crystal  system  method  remark  product-state length of the new Hf-F bond [Å]
bare a-HfO2  etch step *HfF + HF(g) → *HfF-F + H (on 1 O), where F is shared with Hf (HF splitting its H-F bond; once the site has reacted with 1 HF), simulation cell with a 1.19 nm² cross-section parallel to the surface  r²SCAN+rVV10  one patch of a glass that a learned potential made  2.12